Calculated properties

| crystal | system | functional | remark | result |
|---|---|---|---|---|
| gas-phase reaction PEt3 + NH3 → PEt2(NH2) + C2H6 | - | ωB97M-V//PBE0-D3(BJ) | not checked against measurements; the barrier from the reactants' complex may be much higher | ΔH‡ (298 K), one step, relative to separated reactants 285.9 kJ mol⁻¹; apparent Gibbs free energy barrier of the single step at 298 K and 1 bar, relative to infinitely separated reactants 331 kJ mol⁻¹; apparent Gibbs free energy barrier of the single step at 500 K and 1 bar, relative to infinitely separated reactants 362 kJ mol⁻¹; apparent Gibbs free energy barrier of the single step at 700 K and 1 bar, relative to infinitely separated reactants 391 kJ mol⁻¹ |
| amorphous Al2O3 with 7.2 OH per nm² | reaction O-H* + MoCl5 → O-MoCl4* + HCl at a full inhibitor layer of acetylacetone (enol) (bound by Hacac + OH* → C5H7O2* + H2O; 3.6 per nm²), 1.11 nm² cell | rev-vdW-DF2//r²SCAN+rVV10 | not checked against measurements; a surface atom is drawn up, over an unknown barrier; an unconfirmed saddle; one patch of a glass that a learned potential made; the slab has a lower form | saddle-point energy relative to the isolated reactants 1.13 eV; ΔE<sub>TS</sub>, inhibited minus uninhibited surface, each at its best site 2.14 eV |